Computed values

Compound	Space group	Theory	Atomic volume [A^3/atom]
SrMgPd2Zn2	P-3m1	r2SCAN meta-GGA	20.1